First-principles data

Cd₅HgSe₂Te₄ (P3m1) by HSE06 hybrid DFT → calculated lowest direct band-gap energy E_dir 0.795 eV
AgBrCl (P2₁/m) by DFT-LDA (remark: doubtful: it relaxed to a cell whose proportions differ from the given one's by over 8%) → density of states within about 0.2 eV of the Fermi energy 0.849 states/eV per atom